Calculated properties

compound  symmetry  system  method  remark  result
orthorhombic ZrHI$_{3}$  Ima2  -  rev-vdW-DF2  -  density 4.73 g cm⁻³; energy above the lowest-energy combination of other phases 12 meV/atom
Ba6ThO8  Fm-3m  -  a fit to the RPA's screening (on r²SCAN's bands)  -  screening parameter μ 1.31 Å⁻¹
hexagonal RuOs$_{3}$Al$_{12}$  P$\bar{6}$m2  -  DFT-HSE06  -  density 6.76 g cm⁻³; energy above the lowest-energy combination of other phases 25 meV/atom
Cu2SCl  Pmn21  pair: Cl S  PET-MAD, in a cluster expansion on structures that the potential relaxed and DFT didn't  not scaled to DFT  antisite fraction at 1000 K (MLIP cluster expansion scaled to DFT) 50 %; ordering energy from an MLIP-based cluster expansion, scaled to DFT 6 meV/atom